Computed values

[r²SCAN] AlNb₂C MAX phase(10-10) [P6₃/mmc]: work function = 4.1 eV
[r²SCAN] Sn₃Pd₅Sr [Cmcm]: cell volume per atom = 21 Å3/atom
[RPBE] Heusler Ni2NbGa [Fm-3m], (110) surface: CO adsorption energy using the revised PBE functional of Hammer, Hansen and Nørskov = -1.98 eV
[r2SCAN+U] Cu8MgMn7O16 [P-1]: maximum local moment m_max = 3.44 Bohr magnetons, saturation magnetisation μ_0M_s = 0.86 T, spin polarization ratio at the Fermi energy (absolute value) = 100 %, min(E_non-FM) − E_FM = 5 meV per magnetic atom
[r²SCAN] tetragonal titanium beryllide: total magnetic moment per atom = 0.0 Bohr magnetons per atom
[r²SCAN] Ir₇RuMg₈F₄₈ [R-3]: B_0 = 32 GPa
[HSE] InLaBa₂Se₅ [Cmc2₁]: calculated smallest direct gap = 1.92 eV, calculated band gap with SOC = 1.81 eV
[r²SCAN] Au₃YLa [P4/nmm]: mean surface energy of the equilibrium morphology = 0.97 J/m², percentage area of the main crystallographic form in the equilibrium habit = 24 %, flatness of the Wulff construction = 1, degree of elongation of the equilibrium particle shape = 1.06, sphericity Ψ of the equilibrium particle shape = 0.95, energy of formation of a 5 nm nanocrystal = -0.692 eV atom⁻¹
[r²SCAN] melilite-type CoCa₂Si₂O₇: shear modulus = 33 GPa, E-modulus = 89 GPa
[band alignment in G0W0 (on r2SCAN's bands)] ZrOTe(001) [P4/nmm]: G₀W₀ ionization energy (IE) of the lowest-energy facet = 6.12 eV, electron affinity χ at the G_0W_0 level = 4.61 eV
[r2SCAN+rVV10] Bi₄Pb₅(20-1) [C2/m]: E_surf = 0.4 J/m²
[r²SCAN] zinc-blende copper(II) oxide: density ρ = 5.88 g/cm³, E_coh = 3.91 eV atom⁻¹, DOS at E_F = 0.837 per eV per atom; vs experimental value: CuO (monoclinic, C2/c): density 6.4 g/cm³ (298 K), cohesive energy 3.8272 eV per atom (0 K)
[r²SCAN] Pd₅SrSe [P4/mmm]: ΔH_f = -0.3 eV atom⁻¹
[GGA-PBEsol] Zr2PbC [P63/mmc], (10-10) surface: work function = 3.7 eV
[r²SCAN] Sc4GeS2 [R-3m]: total magnetic moment per atom = 0.2 Bohr magnetons per atom
[r²SCAN] Ti₄HfN₄ [C2/m], neutral N vacancy: change in total supercell magnetisation on introducing a vacancy = 0.00 Bohr magnetons
[r²SCAN] perovskite BiSrO₃, Li interstitial defect: ΔV on adding one Li atom = 11.3 Å3, difference in total cell magnetic moment (with minus without one interstitial Li atom) = 0.00 Bohr magnetons
[r²SCAN] ZrHfPb₂O₆ [R3]: B_0 = 88 GPa
[r2SCANh] chalcopyrite zinc tin arsenide: ΔH_f = -0.3 eV atom⁻¹; vs experimental value: formation enthalpy -58.6 kJ/mol
[optB86b-vdW] ScInS3 [P3m1]: ΔH_f = -1.3 eV atom⁻¹
[r²SCAN] Ruddlesden-Popper Sr2ZrO4 [I4/mmm]: cell volume per atom = 15 Å3/atom
[GGA-PBEsol] AlRe₂ [I4/mmm]: B_0 = 273 GPa
[r²SCAN] NaTiTaSi2O8(SO4) [Cc]: B_0 = 97 GPa
[r²SCAN] ThHf2N4 [Pnma], neutral N vacancy: change in total supercell magnetisation on introducing a vacancy = 0.00 Bohr magnetons